Computed values

1. Co8Au (I4/mmm), (001) surface, 5.3 Å film: PBEsol workfunction 4.9 eV
2. NiZnAs (P4/nmm, no. 129): rev-vdW-DF2 DOS within ~0.4 eV of EF 0.448 states/eV per atom
3. Sr2Pd2Bi3 (C2/m, no. 12): r²SCAN unit-cell parameter a 11.45 Å, lattice parameter b 4.569 Å, unit-cell edge length c 7.941 Å, ρ 8.675 g/cm3, mean nearest-neighbor separation 2.993 Å, β angle of the conventional unit cell 110.8 deg
4. Nb4Mo, slab model of the (110) surface, ≈10-Å-thick layer, film plane {310} in the underlying cubic frame, outermost Nb exchanged for Ta: PBEsol workfunction 3.9 eV